HSE06 hybrid DFT run on wurtzite GaN (P6_3mc, hexagonal), manganese on the gallium site paired with scandium on the gallium site, charge 0, spin 2, about Cs symmetry finished: combined contribution of all gallium atoms to the net spin magnetisation = 0.10 electrons, combined contribution of all manganese atoms to the net spin magnetisation = 3.79 electrons, combined contribution of all nitrogen atoms to the net spin magnetisation = 0.10 electrons, combined contribution of all scandium atoms to the net spin magnetisation = 0.01 electrons